| Crystal | Symmetry | Case | Method | Remark | Substitutional energy [eV] |
|---|---|---|---|---|---|
| SrPdSb | I41md | Ca substituting for Sr, 1 in 10 | HSE06 | - | 0.2 |
| tetragonal Fe₂InLa₂ | P4/mbm, #127 | point defect Ag_In, substitution level 1/6 | r²SCAN | - | 1.0 |
| infinite-layer SrCuO2 | P4/mmm | Bi substituting for Cu, 1 in 8 | HSE06 | doubtful: the cell isn't fully relaxed | 0.0 |
| Ba3Mg2As4 | C2/m | Sr substituting for Ba (6-fold site), 1 in 12 | PBEsol | - | 0.0 |
| rhombohedral Ca₄IrO₆ | R3̄c, #167 | point defect Al_Ir, substitution level 1/4 | vdW-DF-C09 | doubtful: it includes the strain energy of another functional's geometry | -5.3 |
| rhombohedral S₂TeZn₃ | R3m, #160 | point defect Mg_Zn (next to 3 S and 1 Te), substitution level 1/12 | HSE06 | doubtful: it includes the strain energy of another functional's geometry | -1.2 |
| orthorhombic GaRhY | Pnma, #62 | point defect In_Ga, substitution level 1/8 | HSE06 | - | 0.5 |
| cubic GeLiLuPd | F4̄3m, #216 | point defect Ca_Lu, substitution level 1/8 | PET-OMAD-S (machine-learned potential) | - | 0.3 |
| monoclinic CHf₃N₄Zr₂ | C2/m, #12 | point defect Pb_Zr, substitution level 1/6 | PBEsol | - | 7.2 |
| cubic AlCu₄Zr | F4̄3m, #216 | point defect Sn_Al, substitution level 1/4 | HSE06 | - | 0.6 |
| Nb3B2 | P4/mbm | S substituting for B, 1 in 12 | r2SCAN+D3(BJ) | - | -0.1 |
| orthorhombic AlRu₄Ti₃ | Pmmm, #47 | point defect Fe_Ru (next to 4 Al and 4 Ti), substitution level 1/16 | r²SCAN | - | 1.4 |